Task: estimate the r2SCAN meta-GGA result for SnAlY in Cmcm, No. 63.
Answer: volumetric mass density 5.50 g/cc, ΔE vs. competing phases 53 meV atom⁻¹, cohesive energy per atom 4.22 eV atom⁻¹ and Fermi-level density of states 0.33 per eV per atom

Task: estimate the r2SCAN meta-GGA result for AlB₂C in C2/m, No. 12 (nonmagnetic calculation).
Answer: volumetric mass density 2.85 g/cc, cohesive energy per atom 5.55 eV atom⁻¹ and Fermi-level density of states 0.277 per eV per atom

Q: What does r2SCAN meta-GGA give for Mo2P3 in Cmc21?
A: The volumetric mass density is 6.42 g/cc, the ΔE vs. competing phases is 86 meV atom⁻¹, the cohesive energy per atom is 4.82 eV atom⁻¹ and the Fermi-level density of states is 0.26 per eV per atom.

Task: estimate the vdW-DF3-opt2 result for Ca₂IClF₂ in P4mm, No. 99.
Answer: volumetric mass density 3.84 g/cc and ΔE vs. competing phases 20 meV atom⁻¹

Q: What does vdW-DF-cx give for gold monochloride (AuCl) in I4₁/amd, No. 141?
A: The volumetric mass density is 7.92 g/cc and the ΔE vs. competing phases is 36 meV atom⁻¹.
As measured, it has a density of 7.57 g/cm³.

Q: What does r2SCAN+rVV10 give for PtBa₂Na₂ in P6₃/mmc, No. 194 (nonmagnetic calculation)?
A: The volumetric mass density is 3.95 g/cc, the cohesive energy per atom is 2.84 eV atom⁻¹ and the Fermi-level density of states is 0.661 per eV per atom.

Task: estimate the r2SCAN meta-GGA result for InHf₄C₂S in P6̄m2, No. 187.
Answer: volumetric mass density 11.32 g/cc, ΔE vs. competing phases -4 meV atom⁻¹, cohesive energy per atom 6.91 eV atom⁻¹ and Fermi-level density of states 0.18 per eV per atom

Task: estimate the r2SCAN meta-GGA result for monoclinic barium carbonate in P2₁/m, No. 11.
Answer: volumetric mass density 4.18 g/cc, ΔE vs. competing phases 15 meV atom⁻¹ and cohesive energy per atom 6.07 eV atom⁻¹
In experiments on BaCO3 (witherite, Pnma), the density is 4.3 g/cm³.